Calculated properties

r2SCAN meta-GGA predicts that a tetragonal Co8Ni3Pt5(111) slab (P4/mmm) has a specific surface energy of 2.2 J m-2.
DFT (PBEsol) gives the (321) surface of Ca5PtSi2 (I4/mcm) an E_vac − E_F of 3.0 eV.
r2SCAN+rVV10 gives triclinic In2PdSe6Si (P-1) a volumetric mass density of 5.17 g/cm3, a formation energy with respect to competing phases of 23 meV atom⁻¹ and an E_coh of 3.62 eV/atom.
r2SCAN meta-GGA gives cubic As6Be4Ge5Po (F-43m) a modulus of elasticity in shear of 54 GPa and a Young's modulus E of 130 GPa.
r2SCAN meta-GGA gives NaLiCuOF2 (I4/mmm) a formation energy of -2.1 eV/atom.
r2SCAN meta-GGA predicts that an orthorhombic Hf3Zn11(100) slab (Immm) has an E_vac − E_F of 4.6 eV.
r2SCAN+DMFT at 600 K with a fixed double counting, paramagnetic predicts that trigonal Fe2Rh3Si (P-3m1) (double counting: fixed, bands: r2scan, kelvin: 600) has a paramagnetic DMFT band gap of 0.0 eV, a largest long-time local moment (z component, paramagnetic DMFT) of 2.80 Bohr magnetons and a largest equal-time local moment ⟨m_z²⟩^(1/2) from dynamical mean-field theory (DMFT) of 2.96 Bohr magnetons.
r2SCAN+U+rVV10 gives CoAl3O4F4 (Pmm2) a modulus of elasticity in shear of 68 GPa and a Young's modulus E of 160 GPa.
r2SCAN+U predicts that rhombohedral AlMo3O6 (R-3) has a modulus of elasticity in shear of 82 GPa and a Young's modulus E of 218 GPa.
HSE06 fit to orders, Monte Carlo predicts that monoclinic AlCr3Fe5NNi3O15 (Cm) (transition: Curie) has a T_C from J_ij fitted to HSE06 energies of spin configurations of 499 K.
r2SCAN meta-GGA gives hexagonal Al2N6W3 (P6322) a bulk elastic modulus of 300 GPa.
r2SCAN+rVV10 gives tetragonal NbO5Ru (P4/nmm) (remark: the magnetic order is undecided) a largest site-resolved magnetic moment of 0.35 Bohr magnetons, a magnetization of 0.11 T, a magnitude of the spin polarization at the Fermi level of 73 % and an energy of the lowest non-ferromagnetic order relative to the ferromagnetic state of 1 meV per magnetic atom.
r2SCAN+rVV10 gives VSI (Pnma) a modulus of elasticity in shear of 22 GPa and a Young's modulus E of 53 GPa.
r2SCAN meta-GGA gives monoclinic B3Ga7 (P21/m) a volume per atom of 16 Å3/atom.
r2SCAN meta-GGA gives triclinic F20H4NNa3Si2 (P1) a volumetric mass density of 2.40 g/cm3 and an E_coh of 3.79 eV/atom.
HSE06 hybrid DFT predicts that orthorhombic BaNiO4Y (Pnma) has a calculated band gap of 2.0 eV.